Calculations on LaYRh6Al4 in P6/mmm with PET-OMat-S (machine-learned potential) yield an elastic constant C44 of 67.58 GPa, a ν (Hill average) of 0.279, a polycrystalline longitudinal sound velocity of 5.509 km s⁻¹, a polycrystalline transverse sound velocity of 3.049 km s⁻¹ and a Debye temperature Θ_D from the average sound velocity of 390.4 K.